Simulation summary

With r2SCAN, we obtain for CuTa2Te4 (Pm) a calculated band gap of 0.00 eV.

Calculations on K2Se (Pnma) with HSE06 yield a calculated band gap of 2.96 eV.